Formula, Symmetry, System, Functional, Remark, Result, measured
"TaN(10-11) [P-6m2]/bcc W(111), fit 3", -, -, r2SCAN+rVV10, -, work of separation 5.44 J/m²; shortest distance across 2.06 Å; contact potential -0.136 eV, -
cubic CaO(100)/tetragonal BiOF(001) heterojunction, -, -, r2SCAN+rVV10 with HSE06 band edges, -, valence offset (film less substrate) 1.15 eV; conduction offset (film less substrate) 2.26 eV, -
Rh(001) on Y2O3(110) (bixbyite structure), -, -, r2SCAN+rVV10, this method failed a lab check: a work of adhesion's change between two substrates, work of separation 1.89 J/m²; work of adhesion (at most twice the metal's surface energy) 1.89 J/m²; contact angle 113 degrees, -
Fm-3m Au(111) on Cmc21 Rb2Se3(110), -, -, r2SCAN+rVV10 with HSE06 band edges, this method failed a lab check: a barrier's change between two metals on one substrate, electron barrier 0.643 eV; hole barrier 0.901 eV, -
"fcc Cu(100)/rhombohedral LiNbO3(11-20), fit 2", -, -, r2SCAN+rVV10, -, shortest distance across 1.94 Å; interface dipole -0.213 eV, -
tetragonal HgCdTe2(100) [zincblende (110)]/cubic Na2S(110), -, -, r2SCAN+rVV10, -, work of separation 0.792 J/m²; shortest distance across 2.60 Å; interface dipole 1.49 eV, -
Mo2N, I41/amd, -, r2SCAN, -, bulk modulus 319 GPa, Mo2N (phase not stated): bulk modulus 301 GPa
V5Se4, I4/m, no spin, r2SCAN, -, density 6.20 g/cm³; cohesive energy 4.45 eV/atom; states at Fermi level 0.452 per eV per atom, -
antiperovskite K3OI(110)/hexagonal CdSe(11-20), -, -, r2SCAN+rVV10, -, work of separation 0.470 J/m²; shortest distance across 2.04 Å; interface dipole -2.84 eV, -
tetragonal Sn(110)/orthorhombic InS(010), -, -, r2SCAN+rVV10, -, shortest distance across 2.52 Å; interface dipole -1.44 eV, -
P42/nmc HfO2(001) on Fm-3m BaO(100), -, -, r2SCAN+rVV10 with HSE06 band edges, -, valence offset (film less substrate) -4.50 eV; conduction offset (film less substrate) -1.42 eV, -
"Fm-3m Mg2Ge(110) on P212121 Ag2SiO3(010), fit 2", -, -, r2SCAN+rVV10 with HSE06 band edges, -, valence offset (film less substrate) 1.46 eV; conduction offset (film less substrate) -0.141 eV, -
cubic InP(100)/cubic SrO(100) heterojunction, -, -, r2SCAN+rVV10 with HSE06 band edges, -, valence offset (film less substrate) 2.06 eV; conduction offset (film less substrate) -1.34 eV, -
hexagonal Dy(0001)/tetragonal V3B2(100), -, -, r2SCAN+rVV10, -, work of separation 3.74 J/m²; shortest distance across 2.64 Å; contact potential -0.275 eV, -
Ba2S3, I4_1md, -, HSEsol, -, energy of formation -1.9 eV per atom, -
tetragonal PtS(101)/vacancy-ordered double perovskite Cs2ZrCl6(110) heterojunction, -, -, r2SCAN+rVV10 with HSE06 band edges, -, valence offset (film less substrate) 2.85 eV; conduction offset (film less substrate) -0.505 eV, -